{"formula": "Y2ScZn", "sg": "P4mm", "case": "(110) surface, 4.8 Å film", "xc": "HISS", "DOS within ~0.2 eV of E_F [states/eV per atom]": 0.713}
{"formula": "Ba2CaMoO6", "sg": "C2/m, no. 12", "case": "substitutional F impurity at the O site (FO) (4-fold site), on 1 of 18 sublattice sites", "xc": "PBEsol", "substitutional energy [eV]": -0.82}
{"formula": "CsCuS4", "sg": "P212121, no. 19", "case": "substitutional Sb impurity at the S site (SbS) (next to 1 Cu and 1 S), on 1 of 32 sublattice sites", "xc": "PBEsol", "computed widest DOS gap near the Fermi level E_F [eV]": 0.770, "computed occupied-unoccupied gap [eV]": 0.387}
{"formula": "CoPSe", "sg": "Pca21, no. 29", "case": "(010) surface plane, 11.1-Å-thick slab", "xc": "r²SCAN+rVV10", "surface energy γ [J m⁻²]": 1.06}
{"formula": "theta-Al2Cu", "sg": "I4/mcm", "case": "Zr substituting for Al, 6.25% Zr", "xc": "HSE06", "DOS within ~0.4 eV of E_F [states/eV per atom]": 0.256}
{"formula": "CaZnPtGe2", "sg": "I-4m2, no. 119", "case": "(100) surface plane, 6.2-Å-thick slab", "xc": "BEEF-vdW", "remark": "doubtful: it includes the strain energy of another functional's geometry", "surface energy γ [J m⁻²]": 0.86}
{"formula": "Ca2RhPt3Sn4", "sg": "P-4m2", "case": "neutral Rh-on-Pt antisite (4-fold site), 30-atom cell", "xc": "r2SCAN", "mean outward displacement of first-shell atoms from the defect site [Å]": -0.043, "max. displacement of host atoms [Å]": 0.044}
{"formula": "Sr2Ca2MgIn3", "sg": "R3m", "xc": "HSE06", "enthalpy of formation [eV per atom]": -0.39}
{"formula": "Hf3ZrBi2As2", "sg": "P3m1, no. 156", "case": "substitutional Pb impurity at the As site (PbAs) (next to 6 Hf), on 1 of 8 sublattice sites", "xc": "OFR2", "remark": "doubtful: it includes the strain energy of another functional's geometry", "substitutional energy [eV]": 2.76}
{"formula": "BaYBi", "sg": "I4/mmm, no. 139", "case": "(100) surface plane, 4.9-Å-thick slab", "xc": "r2SCAN", "surface energy γ [J m⁻²]": 0.64}
{"formula": "CaAuZn3", "sg": "Cmcm, no. 63", "case": "(110) surface plane, 15.3-Å-thick slab", "xc": "vdW-DF3-opt2", "DOS within ~0.2 eV of E_F [states/eV per atom]": 0.462}
{"formula": "B3Si", "sg": "Imma, no. 74", "case": "substitutional Br impurity at the B site (BrB) (site 4 of 4), on 1 of 48 sublattice sites", "xc": "HSE06", "substitutional energy [eV]": 7.45}
{"formula": "V8Co", "sg": "I4/mmm, no. 139", "xc": "LDA", "DOS within ~0.2 eV of E_F [states/eV per atom]": 1.149}
{"formula": "Cu2In3", "sg": "P-3m1, no. 164", "case": "neutral Cu monovacancy (VCu), cell size N_atoms = 30", "xc": "r2SCAN", "DOS within ~0.4 eV of E_F [states/eV per atom]": 0.340}
{"formula": "cubic TlMnCl3", "case": "substitutional I impurity at the Cl site (ICl), on 1 of 18 sublattice sites", "xc": "HSE06", "substitutional energy [eV]": 1.19}
{"formula": "thortveitite-type In2Si2O7", "case": "substitutional Mo impurity at the In site (MoIn), on 1 of 6 sublattice sites", "xc": "r2SCAN", "net magnetic moment of the simulation cell (spin only) [μ_B]": 3}
{"formula": "Ta4V3", "sg": "P6/mmm, no. 191", "case": "neutral Ta monovacancy (v_Ta) (14-fold site), 28-atom simulation cell, V-rich chemical potentials", "xc": "PBEsol", "formation energy [eV]": 3.22}
{"formula": "Ca2AsH", "sg": "Cmcm, no. 63", "case": "neutral H monovacancy (VH), cell size N_atoms = 32", "xc": "r²SCAN+D3(BJ)", "net magnetic moment of the simulation cell (spin only) [μ_B]": 1, "largest local magnetic moment (spin contribution) [μ_B]": 0.040}
{"formula": "Ca2Ru3CoB4", "sg": "P-4m2", "case": "C substituting for B (next to 4 Ru), 1 in 16", "xc": "r2SCAN", "cell parameter a [Å]": 3.884, "unit-cell parameter c [Å]": 9.791, "average distance from the impurity site to the 4 nearest atoms [Å]": 1.988, "per-atom volume change ΔV/V_0 [%]": -0.404}
{"formula": "CsK3Mg2Pb2", "sg": "Pm, no. 6", "case": "substitutional Sc impurity at the Mg site (ScMg), on 1 of 8 sublattice sites", "xc": "PBEsol", "substitutional energy [eV]": 1.12}
{"formula": "CsLiCdTe2", "sg": "I-4m2, no. 119", "xc": "HSE06", "volume [Å^3/atom]": 34.6}
{"formula": "Sc5Si2Sb", "sg": "Fmmm, no. 69", "case": "substitutional Hf impurity at the Sc site (HfSc) (9-fold site), on 1 of 20 sublattice sites", "xc": "HSE03", "DOS within ~0.4 eV of E_F [states/eV per atom]": 0.911}
{"formula": "CaBe2N2", "sg": "I4/mcm, no. 140", "xc": "LDA", "remark": "doubtful: it includes the strain energy of another functional's geometry", "enthalpy of formation [eV per atom]": -1.34}
{"formula": "SnSiGe2C", "sg": "Cm, no. 8", "xc": "r2SCAN", "DOS within ~0.4 eV of E_F [states/eV per atom]": 0.123, "mixing enthalpy with respect to Cm SnSi3C and Cm SnGe3C [meV/atom]": 39.08}